Ag2LaInSi (I4mm) by PBEsol => lowest ω_opt(Γ) (< 0 if imaginary) 62.84 cm^-1, 300 K lattice-scattering resistivity in the basal plane 20.80 μΩ cm, phonon-induced electrical resistivity in the c direction at room temperature 13.78 μΩ cm, dimensionless electron–phonon coupling λel-ph 0.333, mean free path of electrons at room temperature 9.956 nm
AlAg2 (I4/mmm) by HSE06 => theoretical band gap 0.00 eV
Cu2SiSe3 (Imm2), at the lattice parameters of Cu2SiS3 by LDA => N(E) within ~0.2 eV of EF 0.057 states/eV per atom
KIrSe2 (R3m) by SevenNet-l3i5 (machine-learned potential) (remark: without LO-TO splitting) => highest Γ-point phonon frequency 201 cm^-1
Ta2TiCo9 (P-3m1), -3% biaxial strain in the (0001) plane by WC => N(E) within ~0.4 eV of EF 1.124 states/eV per atom
LiTiCu4 (F-43m) by HSE06 => lowest ω_opt(Γ) (< 0 if imaginary) 72.84 cm^-1
MnCoPtAu (Pmmm) by PBEsol (remark: not the ground state) => B0 192 GPa
CoCuAl5 (Cm) by PBEsol => lowest ω_opt(Γ) (< 0 if imaginary) 96.24 cm^-1, dimensionless electron–phonon coupling λel-ph 0.452, mean free path of electrons at room temperature 6.727 nm